DFT results

An H atom (neighbours Ga at 1.71 Å (which has 4 O), Ga at 1.92 Å (3 O), Ga at 2.02 Å (5 O); nearest O at 2.31 and 2.40 Å) at an O vacancy holding one H (charge 0; as H on metal; the missing O was bonded to 4 Ga; nearest metals Ga at 1.6 Å, Ga at 2.0 Å, Ga at 2.2 Å, Ga at 2.2 Å and Ga at 3.3 Å) in glassy Ga2O3 was studied in HSE06 on r2SCAN geometries (remark: not checked against measurements; a learned potential made the glass; it may ionize in a larger cell; this form is never the stable one in HSE06), where its isotropic ¹H hyperfine coupling equals 80 MHz, its principal ¹H hyperfine value (smallest in size) equals 69.0 MHz, its principal ¹H hyperfine value (middle in size) equals 71.0 MHz and its principal ¹H hyperfine value (largest in size) equals 100 MHz.

Within HSE06 on r2SCAN geometries, an H atom (neighbours Zn at 1.68 Å (which has 3 O), In at 1.88 Å (5 O); nearest O at 2.73 and 2.77 Å) at an O vacancy holding one H (charge 0; as H on metal; the missing O was bonded to 3 In and 1 Zn; nearest metals Zn at 1.9 Å, In at 2.2 Å, In at 2.8 Å, In at 3.4 Å and Zn at 3.8 Å) in non-crystalline In–Ga–Zn oxide with [In]:[Ga]:[Zn] = 1:1:2 (remark: not checked against measurements; a learned potential made the glass; this form is never the stable one in HSE06) is found to have an isotropic ¹H hyperfine coupling of 9.8 MHz, a principal ¹H hyperfine value (smallest in size) of 7.9 MHz, a principal ¹H hyperfine value (middle in size) of 8.1 MHz and a principal ¹H hyperfine value (largest in size) of 13.5 MHz.

An H atom (neighbours Zn at 1.85 Å (which has 4 O), Zn at 1.89 Å (5 O); nearest O at 2.27 and 2.36 Å) with the most spin in its sphere at interstitial H (charge 0; as H on metal; nearest metals Zn at 1.8 Å, Zn at 1.9 Å, Zn at 2.4 Å, In at 2.6 Å and In at 2.9 Å) in amorphous In-Zn oxide (In:Zn = 2:1) was studied in HSE06 on r2SCAN geometries (remark: a learned potential made the glass; the structure isn't a minimum in HSE06; this form is never the stable one in HSE06), where its isotropic ¹H hyperfine coupling equals 913 MHz, its principal ¹H hyperfine value (smallest in size) equals 911 MHz, its principal ¹H hyperfine value (middle in size) equals 913 MHz and its principal ¹H hyperfine value (largest in size) equals 913 MHz.

Within LAK on r2SCAN geometries, an H atom (neighbours Ga at 1.63 Å (which has 3 O), In at 1.89 Å (4 O); nearest O at 2.72 and 2.76 Å) at an O vacancy holding one H (charge 0; as H on metal; the missing O was bonded to 2 In and 1 Ga; nearest metals Ga at 1.7 Å, In at 1.9 Å, Ga at 3.3 Å, In at 3.4 Å and Zn at 3.7 Å) in a-InGaZnO4 at a low density of 4.75 g/cm³ (remark: not checked against measurements; a learned potential made the glass; this form is never the stable one in HSE06) is found to have an isotropic ¹H hyperfine coupling of 8 MHz, a principal ¹H hyperfine value (smallest in size) of 7.0 MHz, a principal ¹H hyperfine value (middle in size) of 7.6 MHz and a principal ¹H hyperfine value (largest in size) of 9.4 MHz.

An H atom (neighbours Zn at 2.08 Å (which has 3 O); nearest O at 2.37 and 2.62 Å; H at 0.764 Å) at an O vacancy holding two H (charge +1; as H2; the missing O was bonded to 2 Ga and 2 Zn; nearest metals Ga at 1.9 Å, Zn at 2.4 Å, Zn at 3.0 Å, Zn at 3.0 Å and Ga at 3.1 Å) in amorphous GaZnO_x (Ga/Zn = 1/1) was studied in LAK on r2SCAN geometries (remark: not checked against measurements; a learned potential made the glass; this form is never the stable one in HSE06), where its isotropic ¹H hyperfine coupling equals 58.7 MHz, its principal ¹H hyperfine value (smallest in size) equals 57.2 MHz, its principal ¹H hyperfine value (middle in size) equals 57.8 MHz and its principal ¹H hyperfine value (largest in size) equals 61.1 MHz.

An H atom (neighbours Zn at 1.66 Å (which has 4 O), Zn at 1.78 Å (3 O); nearest O at 2.28 and 2.42 Å) at interstitial H (charge 0; as H on metal; nearest metals Zn at 1.7 Å, Zn at 1.8 Å, In at 2.8 Å, Zn at 2.9 Å and Zn at 3.3 Å) in amorphous InZnO_x (In/Zn = 1/2) was studied in r2SCAN (remark: a learned potential made the glass; the structure isn't a minimum in HSE06; this form is never the stable one in HSE06), where its isotropic ¹H hyperfine coupling equals 516 MHz, its principal ¹H hyperfine value (smallest in size) equals 515 MHz, its principal ¹H hyperfine value (middle in size) equals 516 MHz and its principal ¹H hyperfine value (largest in size) equals 517 MHz.

Within LAK on r2SCAN geometries, an H atom (neighbours Zn at 1.77 Å (which has 4 O); nearest O at 2.46 and 2.54 Å) with the most spin in its sphere at interstitial H (charge 0; as H on metal; nearest metals Zn at 1.8 Å, Ga at 2.4 Å, Ga at 2.6 Å, Ga at 3.1 Å and Ga at 3.3 Å) in non-crystalline In–Ga–Zn oxide with [In]:[Ga]:[Zn] = 1:3:2 (remark: a learned potential made the glass; this form is never the stable one in HSE06) is found to have an isotropic ¹H hyperfine coupling of 1082 MHz, a principal ¹H hyperfine value (smallest in size) of 1079 MHz, a principal ¹H hyperfine value (middle in size) of 1082 MHz and a principal ¹H hyperfine value (largest in size) of 1086 MHz.

An H atom (neighbours In at 1.79 Å (which has 5 O), Ga at 2.02 Å (5 O), Zn at 2.04 Å (4 O); nearest O at 2.37 and 2.41 Å) at an O vacancy holding one H (charge 0; as H on metal; the missing O was bonded to 1 In and 2 Ga; nearest metals In at 1.5 Å, Ga at 1.8 Å, Zn at 2.3 Å, Ga at 2.8 Å and Zn at 3.7 Å) in amorphous In-Ga-Zn oxide (In:Ga:Zn = 1:2:1) was studied in LAK on r2SCAN geometries (remark: not checked against measurements; a learned potential made the glass; this form is never the stable one in HSE06), where its isotropic ¹H hyperfine coupling equals 18.5 MHz, its principal ¹H hyperfine value (smallest in size) equals 17.5 MHz, its principal ¹H hyperfine value (middle in size) equals 17.8 MHz and its principal ¹H hyperfine value (largest in size) equals 20.1 MHz.

Within r2SCAN, an H atom (neighbours Ga at 1.84 Å (which has 5 O); nearest O at 2.57 and 2.64 Å; H at 0.884 Å) at an O vacancy holding two H (charge +1; as H2; the missing O was bonded to 3 Ga; nearest metals Ga at 2.2 Å, Ga at 2.2 Å, Ga at 2.5 Å, In at 3.5 Å and Ga at 3.7 Å) in amorphous InGaO_x (In/Ga = 1/5) (remark: not checked against measurements; a learned potential made the glass; it may ionize in a larger cell; this form is never the stable one in HSE06) is found to have an isotropic ¹H hyperfine coupling of 171 MHz, a principal ¹H hyperfine value (smallest in size) of 157 MHz, a principal ¹H hyperfine value (middle in size) of 158 MHz and a principal ¹H hyperfine value (largest in size) of 200 MHz.

An H that isn't a hydroxyl's at interstitial H (charge 0; with a neutral H atom or a hole on O) in amorphous In-Zn oxide (In:Zn = 1:1) was studied in r2SCAN (remark: a learned potential made the glass; such forms are almost never the stable ones; most sites ionize in HSE06), where its isotropic ¹H hyperfine coupling (mean over 10 sites) equals 671 MHz, its isotropic ¹H hyperfine coupling (lowest of 10 sites) equals 454 MHz, its isotropic ¹H hyperfine coupling (highest of 10 sites) equals 811 MHz and its scatter (1σ) of the isotropic ¹H hyperfine coupling (over 10 sites) equals 125 MHz.

Within r2SCAN, an H atom (neighbours Zn at 1.65 Å (which has 3 O), Zn at 1.68 Å (3 O); nearest O at 2.71 and 2.74 Å) at an O vacancy holding two H (charge +1; as two H on metals; the missing O was bonded to 4 Zn; nearest metals Zn at 1.8 Å, Zn at 1.9 Å, Zn at 2.3 Å, Zn at 2.4 Å and Zn at 3.1 Å) in amorphous In-Zn oxide (In:Zn = 1:5) (remark: a learned potential made the glass; the structure isn't a minimum in HSE06; this form is never the stable one in HSE06) is found to have an isotropic ¹H hyperfine coupling of 2.4 MHz, a principal ¹H hyperfine value (smallest in size) of 0.7 MHz, a principal ¹H hyperfine value (middle in size) of 1.9 MHz and a principal ¹H hyperfine value (largest in size) of 4.5 MHz.

Within HSE06 on r2SCAN geometries, an H atom (neighbours Zn at 1.75 Å (which has 3 O), In at 2.11 Å (5 O), Zn at 2.20 Å (4 O); nearest O at 2.74 and 2.93 Å) at an O vacancy holding one H (charge 0; as H on metal; the missing O was bonded to 1 In and 3 Zn; nearest metals Zn at 1.9 Å, Zn at 2.2 Å, In at 2.2 Å, Zn at 2.4 Å and Zn at 3.2 Å) in non-crystalline In–Ga–Zn oxide with [In]:[Ga]:[Zn] = 2:1:3 (remark: not checked against measurements; a learned potential made the glass; it may ionize in a larger cell; this form is never the stable one in HSE06) is found to have an isotropic ¹H hyperfine coupling of 11.9 MHz, a principal ¹H hyperfine value (smallest in size) of 10.6 MHz, a principal ¹H hyperfine value (middle in size) of 10.7 MHz and a principal ¹H hyperfine value (largest in size) of 14.5 MHz.

Within LAK on r2SCAN geometries, an H that isn't a hydroxyl's at an O vacancy holding one H (charge 0; with one electron trapped on metals) in non-crystalline In–Ga–Zn oxide with [In]:[Ga]:[Zn] = 1:1:4 (remark: not checked against measurements; a learned potential made the glass; such forms are almost never the stable ones; some sites may ionize in a larger cell) is found to have an isotropic ¹H hyperfine coupling (mean over 4 sites) of 55 MHz, an isotropic ¹H hyperfine coupling (lowest of 4 sites) of 5 MHz, an isotropic ¹H hyperfine coupling (highest of 4 sites) of 113 MHz and a scatter (1σ) of the isotropic ¹H hyperfine coupling (over 4 sites) of 50 MHz.

An H atom (neighbours In at 1.80 Å (which has 4 O), In at 2.22 Å (5 O); nearest O at 2.63 and 2.67 Å) at an O vacancy holding one H (charge 0; as H on metal; the missing O was bonded to 3 In and 1 Ga; nearest metals In at 2.2 Å, Ga at 2.5 Å, In at 2.7 Å, In at 2.9 Å and Zn at 3.4 Å) in non-crystalline In–Ga–Zn oxide with [In]:[Ga]:[Zn] = 5:1:6 was studied in LAK on r2SCAN geometries (remark: not checked against measurements; a learned potential made the glass; it may ionize in a larger cell; this form is never the stable one in HSE06), where its isotropic ¹H hyperfine coupling equals 8.1 MHz, its principal ¹H hyperfine value (smallest in size) equals 7.5 MHz, its principal ¹H hyperfine value (middle in size) equals 7.7 MHz and its principal ¹H hyperfine value (largest in size) equals 9.2 MHz.

An H that isn't a hydroxyl's at interstitial H (charge 0; with a neutral H atom or a hole on O) in non-crystalline In–Ga–Zn oxide with [In]:[Ga]:[Zn] = 2:1:2 was studied in r2SCAN (remark: a learned potential made the glass; such forms are almost never the stable ones; most sites ionize in HSE06), where its isotropic ¹H hyperfine coupling (mean over 6 sites) equals 784 MHz, its isotropic ¹H hyperfine coupling (lowest of 6 sites) equals 534 MHz, its isotropic ¹H hyperfine coupling (highest of 6 sites) equals 983 MHz and its scatter (1σ) of the isotropic ¹H hyperfine coupling (over 6 sites) equals 159 MHz.

Within r2SCAN, an H that isn't a hydroxyl's at interstitial H (charge 0; with a neutral H atom or a hole on O) in amorphous GaZnO_x (Ga/Zn = 1/2) (remark: not checked against measurements; a learned potential made the glass; such forms are almost never the stable ones; some sites aren't minima in HSE06; some sites ionize in HSE06) is found to have an isotropic ¹H hyperfine coupling (mean over 8 sites) of 692 MHz, an isotropic ¹H hyperfine coupling (lowest of 8 sites) of 284 MHz, an isotropic ¹H hyperfine coupling (highest of 8 sites) of 1004 MHz and a scatter (1σ) of the isotropic ¹H hyperfine coupling (over 8 sites) of 231 MHz.